DFT results

Calculations on the (201) face of Hf₈N₅ (space group P4̄m2, #115) with r²SCAN yield a surface energy per unit area of 2.20 J/m^2. Calculations on the (100) surface of CaAgF4 (space group I4/mcm) with r²SCAN yield a surface energy per unit area of 0.57 J/m^2.